DFT results

1. InZr2 (space group C2/m): DFT-PBEsol B_0 99 GPa
2. Sn3PdPt2La2Ca (space group Amm2): DFT-PBEsol B_0 96 GPa
3. IrMgGe (space group P-62m): SevenNet-0 (machine-learned potential) B_0 134 GPa
4. Pt2Au3Ag2 (space group C2/m): DFT-PBEsol B_0 182 GPa
5. Cd2Zn2Y2Mg (space group C2/m): DFT-HSE06 B_0 59 GPa
6. Sr2TiSnO6 (space group Fm-3m): rigid-ion Morse (force field) B_0 162 GPa
7. GaNbTiC (space group P-6m2): PET-OMAD-S (machine-learned potential) B_0 151 GPa
8. Ba2Ag2Sn (space group C2/c): PET-MAD-S 1.6 (machine-learned potential) B_0 36 GPa
9. Au3V2 (space group P4/nmm): DFT-PBEsol (remark: doubtful) B_0 180 GPa
10. PtTa8 (space group I4/mmm): PET-OMat-S (machine-learned potential) B_0 200 GPa
11. GaInSe3 (space group P2_1/m): rVV10 B_0 27 GPa
12. Cr2SrRb2O8 (space group R-3m): DFT-PBEsol B_0 40 GPa